Within DFT-PBE, ordered Ge0.5Si2.5C (Amm2) (remark: doubtful: it includes the strain energy of another functional's geometry) is found to have an alloy formation enthalpy from the Amm2 parent compounds Ge3Si5 and C3Si5 of 168.3 meV/atom.